First-principles data

## H-passivated 4H-SiC(000-1), one H on each outermost C, after 1.0 HF per nm² have been taken up, reaction HF(g) → HF(surface, split or whole), 0.98 nm² slab cell
RPBE//r²SCAN+rVV10 results
remark: r2SCAN+rVV10 missed its lab check on metals; a rebuilt layer, which a real surface needn't reach; on the hexagonally stacked one of this polytype's two terraces
mean reaction energy (from zero up to this coverage): -0.54 eV

## diamond(100)-(2×1), with one H on each dimer atom, after adsorbing 2.0 O per nm², reaction 1/2 O2(g) → O(surface), 1.01 nm² slab cell
r²SCAN+rVV10 results
remark: this method missed its lab check on metals; a rebuilt layer, which a real surface needn't reach
mean reaction energy (from zero up to this coverage): -1.79 eV
mean reaction energy (from 1.0 per nm² up to this coverage): -1.82 eV

## I adsorbed on clean Ge(100)-p(2×2) with tilted dimers, 12.5 atoms/nm², reaction HI(g) → I(surface) + 1/2 H2(g), 1.28 nm² slab cell
r²SCAN+rVV10 results
remark: this method missed its lab check on metals; a lower structure may exist; a rebuilt layer, which a real surface needn't reach
mean reaction energy (from zero up to this coverage): -0.95 eV

## restructured form of adsorbate-free C54-TiSi2(001) after adsorbing 11.5 Br per nm², reaction Br(g) → Br(surface), 1.57 nm² slab cell
r²SCAN+rVV10 results
remark: not checked against measurements; a rebuilt layer, which a real surface needn't reach
mean reaction energy (from zero up to this coverage): -3.01 eV